Calculated properties

PBEsol run on Ti2HfB6 [P6/mmm] finished: volume per atom = 9 Å³/atom
PET-OMAD-S (machine-learned potential) run on CdLiP [P63mc] finished: formation enthalpy = -0.4 eV atom⁻¹
r2SCAN-L run on In2AlN3 [P-3m1], at 9 GPa finished: computed E_g (direct) = 1.698 eV
PBEsol run on La2InGe3Al4 [Amm2] finished: θ_D from the mean sound velocity = 194.0 K
r²SCAN run on SnGe [P-6m2], -2% strain applied along the [0001] axis finished: near-Fermi-level density of states (DOS, window half-width ≈ 0.2 eV) = 0.033 states/eV per atom, strain energy = 4.700 meV atom⁻¹, axial stress under uniaxial loading (tensile positive) = -2.488 GPa
PBEsol run on B6P [R-3m], at 15 GPa (remark: without LO-TO splitting) finished: ω_max(Γ) = 1147 cm-1
r²SCAN run on BiAlO4 [Cmcm] finished: computed E_gap = 0.6 eV
r2SCAN-L run on Pb2Co2Sr [I4/mmm] finished: computed E_gap = 0.0 eV
PBEsol run on ScLaSi [P4/nmm] finished: near-Fermi-level density of states (DOS, window half-width ≈ 0.2 eV) = 1.451 states/eV per atom, direction-averaged Drude plasma frequency = 2.948 eV, intraband plasma frequency ω_p (E ∥ ab) = 2.544 eV, intraband plasma energy for polarisation parallel to the c axis = 3.623 eV, (ρλ)_avg over directions = 13.76 10⁻¹⁶ Ω m², in-plane ρλ product = 15.88 10⁻¹⁶ Ω m²
rSCAN run on MgSr2BaTe4 [P2/m] (remark: doubtful: it includes the strain energy of another functional's geometry) finished: formation enthalpy = -1.7 eV atom⁻¹
r²SCAN run on CuAg2C3N3Se3 [Cm] finished: average Se nearest-neighbor distance = 1.817 Å
TASK run on PbSrNa2Cl6 [R3] (remark: doubtful) finished: hole effective mass (harmonic mean over directions) = 6.953 m_e